Computed values

HSE06 hybrid DFT predicts that Ba3AlN3 [P63/m] has a calculated largest energy gap near the Fermi level of 1.138 eV and a calculated occupied-unoccupied gap of 1.138 eV.